We ran HSE06 hybrid DFT on an As dangling bond (backed by one Al, one Ga and one In) with added Br near the interface of Al2O3 on As-terminated In0.5Ga0.5As(001) (0.8 Å deep in In0.5Ga0.5As, measured from interface 2, its As-terminated (001) bottom face adjoining Al2O3) (remark: one site in one model; one charge is only metastable; a lower structure may be missing; the passivant also bonds to other atoms; the passivant doesn't stay bonded at the defect; the defect moves or rebonds away from this site; a nearby site is lower; a lower state of another sort isn't counted; this method missed its lab check) and found that its 0/-1 trap level above the In0.5Ga0.5As valence band edge is -0.66 eV.